First-principles data

| Crystal | Case | Theory | Remark | Result |
|---|---|---|---|---|
| free-standing (111) slab of polar orthorhombic (Pca21) HfO2 with 5 cation layers | polar axis [001], H2O-covered surfaces (1 H2O/45 Å² each) | r²SCAN+rVV10 | not checked against measurements; sensitive to the arrangement of H | vacuum level step across the film (positive-polarization side minus negative-polarization side) -2.06 eV; ΔIP vs. bare film (bulk VBM reference, mean of both surfaces) -0.08 eV |
| a free-standing (011) film of 12 cation layers cut from polar orthorhombic (Pca21) ZrO2 | polar axis c, with 1 × (OH⁻ added on the positive face and H⁺ added on the negative face) per 38 Å² cell | PBEsol on r²SCAN+rVV10 geometries | not checked against measurements; sensitive to the arrangement of H | vacuum level step across the film (positive-polarization side minus negative-polarization side) 1.08 eV |
| free-standing (111) slab of polar orthorhombic (Pca21) Hf0.5Zr0.5O2 with 5 cation layers | P ∥ c, alternating Hf/Zr planes, 1 HCl(ads)/45 Å² on each face | r²SCAN+rVV10 | not checked against measurements; sensitive to the arrangement of H | vacuum level step across the film (positive-polarization side minus negative-polarization side) -1.60 eV; ΔIP vs. bare film (bulk VBM reference, mean of both surfaces) 0.92 eV |
| 3-cation-layer free-standing (0001) slab of hexagonal wurtzite GaN (P63mc) | 2×2 slab, positive and negative faces covered with OH⁻ and H⁺, respectively, at 3 per 35 Å² each | r²SCAN+rVV10 | not checked against measurements; sensitive to the arrangement of H | vacuum level step across the film (positive-polarization side minus negative-polarization side) 2.42 eV |